{"formula": "the aqueous cleavage of the Si-Si bond of SiH(SiH3)(OH)-SiH3 (a cluster model of silicon) by HF2⁻ with NH4⁺", "case": "3 further explicit waters, etchant at 1 mol/L, its parts already together, associative path", "xc": "PBE0-D3(BJ)/SMD//B3LYP-D4", "remark": "this method missed its lab check", "Gibbs free energy barrier at 25 °C (largest rise from the reactants or any preceding minimum) [kJ/mol]": 82.8, "log₁₀(k_TST/s⁻¹) per bond (25 °C, [preassociated etchant] = 1 M)": -1.7}
{"formula": "reaction of OH⁻ with the SiGe oxide model cluster Ge(OH)3-OSiH3 in water that breaks the Ge–O bond", "case": "plus 4 explicit H2O, etchant conc. 1 M, proceeding associatively on a path other than the lowest found", "xc": "r²SCAN-D4/SMD//B3LYP-D4", "remark": "this method missed its lab check", "Gibbs free energy barrier at 25 °C (largest rise from the reactants or any preceding minimum) [kJ/mol]": 28.1}